Calculated properties

optPBE-vdW predicts that Ni$_{4}$In$_{6}$BiSb (nickel indium bismuth antimonide) (Amm2) (remark: doubtful: it includes the strain energy of another functional's geometry) has an excess enthalpy over a mechanical mixture of Fmm2 Ni$_{2}$In$_{3}$Bi and Fmm2 Ni$_{2}$In$_{3}$Sb of -1.350 meV/atom.